Simulation summary

r²SCAN+rVV10 run on Gd,Sc-codoped t-ZrO2 (P42/nmc) with 3.12% Gd and 3.12% Sc on the cation sublattice and 1.56% of O sites vacant for charge compensation, stress-free, one quasi-random Zr30GdScO63 cell finished: mean atomic charge of Gd from Bader analysis = 2.22 e, mean atomic charge of Zr from Bader analysis = 2.69 e, mean atomic charge of Sc from Bader analysis = 2.12 e, mean atomic charge of O from Bader analysis = -1.35 e